Calculated properties

With GGA-PBEsol, we obtain for LaAg3Sb2 (space group P-3m1) a lowest optical phonon at the zone centre (negative if imaginary) of 62.20 cm⁻¹.
Calculations on Ta5Ti2 (space group R-3m, no. 166) (+2% [11-20] uniaxial strain) with GGA-PBEsol yield a theoretical band gap of 0.00 eV.